Computed values

| compound | symmetry | functional | calculated band-gap energy [eV] |
|---|---|---|---|
| HgPbTe2 | P-4m2 | MGGAC | 0.6 |
| CuAgGa2O4 | P2/m | evGW0@r2SCAN | 2.0 |